transition-state theory on r2SCAN+rVV10 run on bare noncrystalline Al2O3, reaction HfCl4 → HfCl3* + Cl* at a full inhibitor layer of aniline (bound by aniline → C6H6N* + H*; 2.7 per nm²), less one molecule per cell,, 1.11 nm² cell, gas at 10 Pa (remark: not checked against measurements; one patch of a glass that a learned potential made; with estimated vibrations) finished: Arrhenius E_a of the reaction from the adsorbed state at 250 °C = 1.03 eV, log10 of the frequency factor for reaction of the adsorbed molecule in s⁻¹ at 250 °C = 13.1, base-10 logarithm of the unimolecular rate constant from the adsorbed state in s⁻¹ at 250 °C = 3.2, decadic logarithm of the reverse reaction rate constant, k in s⁻¹, at 250 °C = 3.3, log10 of the gross forward rate per site in s⁻¹ at 250 °C, not corrected for the reverse reaction = 3.1
transition-state theory on r2SCAN+rVV10 run on bare Cu(111), HfCl4 adsorbed on a full inhibitor layer of diethyl disulfide (bound by Et2S2 → 2 C2H5S*; 2.7 per nm²), less one molecule per cell,, 1.48 nm² cell, gas at 10 Pa (remark: not checked against measurements; the inhibitors move aside, over an unknown barrier; the reference layer relaxed to a lower form; with estimated vibrations) finished: log10 θ_eq of the intact molecule at 250 °C, neglecting reactions = 0.0
transition-state theory on optB88-vdW//r2SCAN+rVV10 run on wurtzite-type CoO(0001) surface with a bridging OH coverage of 5.7 nm⁻² (model of the native oxide of Co), (1,3-cyclohexadiene)(p-cymene)ruthenium adsorbed, 1.40 nm² cell, gas at 10 Pa (remark: not checked against measurements; this method nearly closes the oxide's gap) finished: log10 θ_eq of the intact molecule at 250 °C, neglecting reactions = -2.9
transition-state theory on r2SCAN+rVV10 run on a-SiO2 with an OH site density of 4.1 sites/nm², RuO4 adsorbed on a full inhibitor layer of (dimethylamino)dimethyl(octyl)silane (bound by SiMe2(nOct)(NMe2) + H* → SiC10H23* + C2H7N; 2.8 per nm²), 1.45 nm² cell (remark: not checked against measurements; one patch of a glass that a learned potential made; the slab has a lower form; with estimated vibrations) finished: activation energy of non-dissociative desorption at 250 °C (Arrhenius) = 0.54 eV, log10 of the prefactor of molecular desorption in s⁻¹ at 250 °C = 15.4, log10 of the molecular desorption rate constant in s⁻¹ at 150 °C = 8.9, log10 of the molecular desorption rate constant in s⁻¹ at 250 °C = 10.2, log10 of the molecular desorption rate constant in s⁻¹ at 350 °C = 11.0
rev-vdW-DF2//r2SCAN+rVV10 run on bare Ru(0001) slab, reaction Co(CO)3(NO) → Co(CO)2(NO)* + CO* at a full inhibitor layer of (dimethylamino)trimethylsilane (bound by SiMe3(NMe2) → SiC5H14N* + ½ H2; 1.9 per nm²), 1.57 nm² cell (remark: not checked against measurements; the inhibitors move aside, over an unknown barrier; the top may be a constrained point on the way into the layer) finished: E_TS relative to the separated reactants = 0.33 eV, TS energy on the inhibited surface relative to that on the uninhibited surface, each at its best site = 3.69 eV
transition-state theory on optB88-vdW//r2SCAN+rVV10 run on wurtzite-phase ZnO(0001) hydroxylated to a coverage of 5.6 bridge-bonded OH per nm², reaction SiMe3(NMe2) → SiMe3* + NMe2* (SiMe3(NMe2) = (dimethylamino)trimethylsilane), 1.08 nm² cell, gas at 10 Pa (remark: r2SCAN+rVV10 missed its lab check on sticking probabilities; a lower path may exist; an unconfirmed saddle; includes a rearrangement of the surface; other bonds change too; the polar slab has an unscreened field; the product can fall back, so it assumes a further step that takes 1 s; the saddle may be that of another motion; with estimated vibrations) finished: log10(r_net / s⁻¹) per site at 150 °C, competing reactions neglected = -0.2, log10(r_net / s⁻¹) per site at 250 °C, competing reactions neglected = -0.8
rev-vdW-DF2//r2SCAN+rVV10 run on Si0.5Ge0.5(100), with OH on each dimer's Si and H on its Ge, on alternate sides of the row, reaction MoOCl4 → MoOCl3* + Cl* (opening one of the surface's Si-Ge bonds), 1.22 nm² cell (remark: not checked against measurements; one random arrangement of the alloy) finished: ΔE, separated reactants → adsorbed products = -1.38 eV
transition-state theory on optB88-vdW//r2SCAN+rVV10 run on bare Co(0001) slab, reaction C2H3O2* + H2O → AcOH + OH* at a full inhibitor layer of acetic acid (bound by AcOH → C2H3O2* + ½ H2; 6.8 per nm²), 1.47 nm² cell, gas at 10 Pa (remark: r2SCAN+rVV10 missed its lab check on layers' densities and losses; an upper limit; from a constrained structure, not a true saddle; with estimated vibrations) finished: Arrhenius E_a of the reaction from the adsorbed state at 250 °C = 0.60 eV, base-10 logarithm of the unimolecular rate constant from the adsorbed state in s⁻¹ at 250 °C = 9.4, base-10 logarithm of the reactive sticking coefficient, 250 °C = -2.4
transition-state theory on rev-vdW-DF2//r2SCAN+rVV10 run on clean TiN(100), reaction Ru(tmm)(CO)3 → Ru(tmm)(CO)2* + CO* (Ru(tmm)(CO)3 = tricarbonyl(trimethylenemethane)ruthenium) at a full inhibitor layer of benzoic acid (bound by PhCOOH → C7H5O2* + ½ H2; 5.6 per nm²), less one molecule per cell,, 1.78 nm² cell, gas at 10 Pa (remark: not checked against measurements; from a constrained structure, not a true saddle; other bonds change too; with estimated vibrations) finished: Arrhenius E_a of the reaction from the adsorbed state at 250 °C = 4.31 eV, base-10 logarithm of the unimolecular rate constant from the adsorbed state in s⁻¹ at 250 °C = -30.3, base-10 logarithm of the reactive sticking coefficient, 250 °C = -45.7
optB88-vdW//r2SCAN+rVV10 run on non-crystalline HfO2 with an areal fluorine density of 6.7 atoms nm⁻², reaction F* + Hf(NMe2)4 → NMe2* + HfF(NMe2)3 (Hf(NMe2)4 = tetrakis(dimethylamido)hafnium), 1.19 nm² cell (remark: not checked against measurements; one patch of a glass that a learned potential made; the slab has a lower form) finished: ΔE, separated reactants → adsorbed products = -2.35 eV, reaction energy from the separated reactants to the separated products = -0.25 eV, byproduct desorption energy, E_des = 2.10 eV
r2SCAN+rVV10 run on bare W(110) slab, reaction MoCl5 → MoCl4* + Cl* at a full inhibitor layer of 1,2-ethanedithiol (bound by ethanedithiol → C2H5S2* + ½ H2; 3.4 per nm²), 1.48 nm² cell (remark: may include the layer's own decomposition; other bonds change too; the inhibitors move aside, over an unknown barrier) finished: q_B(reacting Cl, TS) from Bader charge analysis = -0.61 e
transition-state theory on ωB97M-V//r2SCAN+rVV10 run on (0001)-oriented hexagonal La2O3 with a hydroxyl-terminated surface carrying 10.0 OH sites per nm², reaction Ru(tmm)(CO)3 → Ru(tmm)(CO)2* + CO (Ru(tmm)(CO)3 = tricarbonyl(trimethylenemethane)ruthenium) at a full inhibitor layer of butanethiol (bound by BuSH + OH* → C4H9S* + H2O; 5.8 per nm²), 1.20 nm² cell, gas at 10 Pa (remark: not checked against measurements; from a constrained structure, not a true saddle; the final products' energy is unknown; the slab has a lower form; the surface has many forms, and lower ones may exist; with estimated vibrations) finished: log10(r_net / s⁻¹) per site at 150 °C, competing reactions neglected = -95.3, log10(r_net / s⁻¹) per site at 250 °C, competing reactions neglected = -77.4, log10(r_net / s⁻¹) per site at 350 °C, competing reactions neglected = -65.1
rev-vdW-DF2//r2SCAN+rVV10 run on dimerized Si(100)-(2×1) surface saturated with one H atom per dimer atom, reaction Si-H* + Mo(NtBu)2(NMe2)2 → Si-NMe2* + MoH(NtBu)2(NMe2) (Mo(NtBu)2(NMe2)2 = bis(tert-butylimido)bis(dimethylamido)molybdenum), 2.36 nm² cell (remark: r2SCAN+rVV10 missed its lab check on barriers; a lower path may exist) finished: activation barrier from the adsorbed state = 0.84 eV, E_TS relative to the separated reactants = 0.21 eV
r2SCAN+rVV10 run on bare Mo(110) slab, reaction [O]* + MoOF4 → F* + [O]MoOF3* at a full inhibitor layer of acetic acid (bound by AcOH → C2H3O* + O* + ½ H2; 3.9 per nm²), 1.54 nm² cell (remark: not checked against measurements; what leaves is a radical) finished: reaction energy from the separated reactants to the separated products = 3.74 eV
optB88-vdW//r2SCAN+rVV10 run on amorphous Si3N4 with 4.3 NH2 and 4.3 NH per nm², carrying the product of N-H* + Ru(acac)3 → N-Ru(acac)2* + Hacac, reaction Ru(acac)2* + H2 → RuH(acac)* + Hacac, 2.33 nm² cell (remark: not checked against measurements; its edge-sharing tetrahedra may be unusually reactive; one patch of a glass that a learned potential made; the slab has a lower form) finished: ΔE, separated reactants → adsorbed products = 0.81 eV, reaction energy from the separated reactants to the separated products = 2.02 eV, byproduct desorption energy, E_des = 1.21 eV
transition-state theory on r2SCAN+rVV10 run on a-InGaZnO4 with an OH site density of 6.9 sites/nm², reaction Ru(PhEt)(Et-chd) → Ru(PhEt)* + Et-chd (Ru(PhEt)(Et-chd) = (1-ethyl-1,4-cyclohexadiene)(ethylbenzene)ruthenium), 1.16 nm² cell, gas at 10 Pa (remark: this method missed its lab check on sticking probabilities; a lower path may exist; one patch of a glass that a learned potential made; the saddle may be that of another motion; the slab has a lower form; with estimated vibrations) finished: decadic logarithm of the reverse reaction rate constant, k in s⁻¹, at 250 °C = 5.9, base-10 logarithm of the reactive sticking coefficient, 250 °C = -9.6
rev-vdW-DF2//r2SCAN+rVV10 run on amorphous Ta2O5 with 4.7 OH per nm², carrying the product of Ru(PhEt)(Et-chd) → RuC8H12* + C8H10* (and then C8H10 leaves to the gas), reaction Ru(Et-chd)* + H2 → Ru(H2)* + Et-chd (with the co-reactant's H-H bond parted), 1.27 nm² cell (remark: not checked against measurements; a barrierless path may exist; a higher saddle may lie on the way; a lower path may exist; includes a rearrangement of the surface; one patch of a glass that a learned potential made; the precursor's own reaction is doubtful; the slab has a lower form) finished: activation barrier from the adsorbed state = 1.47 eV
transition-state theory on optB88-vdW//r2SCAN+rVV10 (no better than guessing on published processes) run on bare Cu(110) vs. a-SiO2 (4.1 OH/nm²), initial uptake of tricarbonyl(trimethylenemethane)ruthenium with no inhibitor, precursor at 10 Pa (remark: r2SCAN+rVV10 missed its lab check on sticking probabilities; first steps on ideal surfaces, not a film's selectivity; one patch of a glass that a learned potential made; the limits are for a further step that takes 1 s or no time; the reference surface relaxed to a lower form; the slab has a lower form; this approach missed its lab check on selectivity; uptake on Cu(110) may be too high) finished: lower limit of log_10[R_uptake(Cu(110))/R_uptake(SiO2)] at 250 °C = 4.7, lower limit of log_10[R_uptake(Cu(110))/R_uptake(SiO2)] at 350 °C = 4.8, upper bound on log10 of the uptake-rate ratio, Cu(110) to SiO2, at 250 °C = 6.9, upper bound on log10 of the uptake-rate ratio, Cu(110) to SiO2, at 350 °C = 8.7
transition-state theory on optB88-vdW//r2SCAN+rVV10 run on amorphous MoO3 with 4.1 OH per nm² (a model of molybdenum's native oxide), carrying the product of O-H* + Ru(C6H6)(chd) → O-Ru(C6H6)(chd·H)*, H2 adsorbed, 1.46 nm² cell, gas at 10 Pa (remark: not checked against measurements; one patch of a glass that a learned potential made; the precursor's own reaction is doubtful) finished: log10 θ_eq of the intact molecule at 250 °C, neglecting reactions = -7.8
optB88-vdW//r2SCAN+rVV10 run on bare Rh(111) slab, reaction Ru(EtCp)2 → C14H17Ru* + H* (by C-H scission; Ru(EtCp)2 = bis(ethylcyclopentadienyl)ruthenium) at a full inhibitor layer of aniline (bound by aniline → C6H6N* + ½ H2; 3.0 per nm²), 0.99 nm² cell (remark: not checked against measurements; its electronic state is in doubt; r2SCAN+rVV10's magnetism here may be an artefact) finished: E_TS relative to the separated reactants = 0.46 eV, TS energy on the inhibited surface relative to that on the uninhibited surface, each at its best site = 1.84 eV, ΔE, separated reactants → adsorbed products = 0.26 eV